crystal  space group  system  functional  remark  result
SnW3Se6Te2  -  nanosheet  DFT-LDA  doubtful: the gap is so narrow that the bands may be crossed or inverted  calculated band gap Eg 0.10 eV
normal spinel MgGa2O4  -  +1.5% biaxial strain in the (001) plane  DFT-LDA  -  volume per atom 10.3 Å^3/atom
hexagonal TiReS2Se2  P-6m2  at 6 GPa  PBE+D3(BJ)  -  spin polarization near EF 17.87 %; largest on-site spin moment 0.182 Bohr magnetons
trigonal Zn4SSe2Te  P3m1  +1.6% biaxial strain in the (0001) plane  revPBE  -  direction-averaged hole mass mh (harmonic mean) 0.290 m0